Simulation summary

Ru₂W₂Ta (#139) | r²SCAN | density 15.90 g/cm³ | mean distance to the nearest neighbour 2.637 Å | lattice constant a 3.121 Å | lattice constant c 16.09 Å | mean distance from the Ru site to its 8 nearest neighbours 2.758 Å